Calculated properties

PET-MAD-S 1.6 (machine-learned potential) run on In3Al2As2Sb3 in Imm2 finished: min. optical phonon freq. at Γ (imag. as negative) = 36.71 1/cm
PBEsol run on intermetallic Ni2Cu3(100) surface in C2/m, monoclinic, thickness t = 10.8 Å finished: surface formation energy = 2.40 J/m^2
HSE06@PBE run on β-Y2Si2O7(110) surface in C2/m, monoclinic, thickness t = 10.7 Å finished: ionization potential (IP) = 7.65 eV
revPBE+D3(BJ) run on aluminum indium gallium antimonide AlInGa2Sb4 in Pm, monoclinic finished: volume per atom = 30.0 Å³ per atom
PBE run on cesium sodium scandium fluoride Cs2NaScF6 in Fm-3m, cubic, (110) face, thickness t = 12.1 Å finished: computed VBM–CBM gap = 6.41 eV
PBE+D3(BJ) run on Bi3SbTe6 in Pm, monoclinic, 2D sheet, 2-layer (remark: doubtful) finished: electron affinity χ = 4.37 eV
r²SCAN+rVV10+SOC run on Zr5CuSn3 in P63/mcm finished: heat of formation = -0.64 eV/atom
PBEsol run on TiNbCN in P4/mmm, (110) surface, 8.7 Å film finished: computed VBM–CBM gap = 0.00 eV